DFT results

NbTi2Sb in P4/mmm was studied in PBEsol, where its bulk resistivity at room temperature equals 25.5 μΩ cm.